First-principles data

[r²SCAN+rVV10] Ag10Te (Cmcm): crystallographic density D_x = 9.98 g/cm^3, E_hull (compound itself excluded from the hull) = 17 meV atom⁻¹, crystal binding energy relative to isolated atoms = 3.11 eV atom⁻¹, DOS(E_F) = 0.27 per eV per atom
[r²SCAN+U] CuBe2AlO4 (R-3m, No. 166): crystallographic density D_x = 4.31 g/cm^3
[r2SCAN] Ti11N13 (Fmmm, No. 69): crystallographic density D_x = 4.89 g/cm^3, crystal binding energy relative to isolated atoms = 6.52 eV atom⁻¹, DOS(E_F) = 0.226 per eV per atom
[r²SCAN+rVV10] HgSnAs2 (I-42d, No. 122): crystallographic density D_x = 6.93 g/cm^3, E_hull (compound itself excluded from the hull) = 18 meV atom⁻¹, crystal binding energy relative to isolated atoms = 2.62 eV atom⁻¹, DOS(E_F) = 0.01 per eV per atom